Simulation summary

rock-salt MgO, (001) film at 0% biaxial strain, space group Fm-3m, pseudocubic axes a ≤ b
functional: PBEsol on r²SCAN+rVV10 geometries
remark: not checked against measurements
mean Born effective charge of Mg along a: 1.96 e
mean Born effective charge of Mg along b: 1.96 e
mean Born effective charge of Mg along c: 1.96 e
mean Born effective charge of O along a: -1.96 e
mean Born effective charge of O along b: -1.96 e
mean Born effective charge of O along c: -1.96 e

cell of 16 MgO formula units in the NaCl structure with 1 Be substituting for Mg, (001) thin film at a biaxial misfit strain of +2%, Cm symmetry, a ≤ b in pseudocubic notation
functional: PBEsol on r²SCAN+rVV10 geometries
remark: not checked against measurements
mean Born effective charge of Mg along a: 1.98 e
mean Born effective charge of Mg along b: 1.98 e
mean Born effective charge of Mg along c: 1.95 e
mean Born effective charge of Be along a: 1.97 e
mean Born effective charge of Be along b: 1.97 e
mean Born effective charge of Be along c: 2.06 e

rutile TiO2 with 1 Mg_Ti and 1 V_O per 8-f.u. cell, lowest-energy config. found, (110) film, ε_biaxial = -2%, SG Cm, ideal rutile axes a ≤ b
functional: PBEsol on r²SCAN+rVV10 geometries
remark: not checked against measurements; for one orientation of the dopants
mean Born effective charge of Mg along a: 2.33 e
mean Born effective charge of Mg along b: 2.33 e
mean Born effective charge of Mg along c: 2.34 e
mean Born effective charge of Ti along a: 5.40 e
mean Born effective charge of Ti along b: 5.40 e
mean Born effective charge of Ti along c: 6.31 e

cell of 16 MgO formula units in the NaCl structure with 2 Be substituting for Mg, lowest arrangement found, stress-free, space group Cc, pseudocubic axes a ≤ b ≤ c
functional: PBEsol on r²SCAN+rVV10 geometries
remark: not checked against measurements
mean Born effective charge of Mg along a: 1.96 e
mean Born effective charge of Mg along b: 1.96 e
mean Born effective charge of Mg along c: 1.97 e
mean Born effective charge of Be along a: 2.01 e
mean Born effective charge of Be along b: 1.99 e
mean Born effective charge of Be along c: 1.82 e